{"formula": "Al₂C (112̄0)", "sg": "P3̄m1, trigonal", "case": "6.2 Å thick film", "xc": "PET-OMat-S (machine-learned potential)", "surface energy σ [J/m²]": 1.85}
{"formula": "Zr₂Mg₃", "sg": "R3̄m, rhombohedral", "case": "Hf on the Zr site, 1 of 14 replaced", "xc": "PBEsol", "average DOS within approximately ±0.4 eV of the Fermi level [states/eV per atom]": 0.787}
{"formula": "SnVTi", "sg": "I4/mmm, tetragonal", "xc": "LDA", "average DOS within approximately ±0.2 eV of the Fermi level [states/eV per atom]": 0.708}
{"formula": "Pt₂Sn₃S₁₀", "sg": "C2/m, monoclinic", "xc": "HSE06+D3(BJ)", "remark": "doubtful: it includes the strain energy of another functional's geometry", "formation energy from the elements [eV/atom]": -0.58}
{"formula": "Ti5Rh3", "sg": "Im-3m", "case": "Cu substituting for Rh, 1 in 12", "xc": "r2SCAN", "average DOS within approximately ±0.4 eV of the Fermi level [states/eV per atom]": 1.049}
{"formula": "Ge₂STe (112̄0)", "sg": "R3m, rhombohedral", "case": "4.0 Å thick film", "xc": "HSE06", "calculated direct band gap [eV]": 1.533}
{"formula": "Cu₅Mo", "sg": "R3̄c, rhombohedral", "case": "neutral vacant Cu site (next to 10 Cu and 2 Mo), 36-atom supercell, Cu-rich conditions", "xc": "r2SCAN", "defect formation energy [eV]": 1.03}
{"formula": "AgMgBa (100)", "sg": "P4/nmm, tetragonal", "case": "7.0 Å thick film", "xc": "r2SCAN+SOC", "surface energy σ [J/m²]": 0.56}
{"formula": "MoCo₂Si₃", "sg": "R3m, rhombohedral", "case": "Ge on the Si site (site 1 of 3), 1 of 12 replaced", "xc": "r2SCAN+rVV10", "substitution energy E_sub [eV]": 0.58}
{"formula": "AuNi₃Sr₂Sb₄", "sg": "C222, orthorhombic", "case": "Si on the Sb site (site 1 of 3), 1 of 12 replaced", "xc": "HSE06", "average DOS within approximately ±0.4 eV of the Fermi level [states/eV per atom]": 0.375}
{"formula": "LaGeI", "sg": "P3̄m1, trigonal", "case": "2D slab, layer number N = 1", "xc": "HSE06+D3(BJ)", "remark": "doubtful", "electron work function [eV]": 4.18}
{"formula": "SnIr₂SrSb", "sg": "P4/nmm, tetragonal", "xc": "optB86b-vdW", "remark": "doubtful: it includes the strain energy of another functional's geometry", "formation energy from the elements [eV/atom]": -0.50}
{"formula": "Al₃Ga₅Sb₈", "sg": "Amm2, orthorhombic", "case": "Pb on the Al site (site 2 of 2), 1 of 6 replaced", "xc": "rMS-RPBEl", "calculated occupied-unoccupied gap [eV]": 0.000}
{"formula": "Au₅Sc", "sg": "P6̄2m, hexagonal", "case": "Ga on the Au site (next to 10 Au and 2 Sc), 1 of 30 replaced", "xc": "r2SCAN", "substitution energy E_sub [eV]": -0.23}
{"formula": "HgPd₄La", "sg": "F4̄3m, cubic", "xc": "HSEsol", "average DOS within approximately ±0.4 eV of the Fermi level [states/eV per atom]": 0.291}
{"formula": "CrCsSe₂ (112̄0)", "sg": "R3̄m, rhombohedral", "case": "9.6 Å thick film", "xc": "HSE06", "electron affinity χ [eV]": 2.60}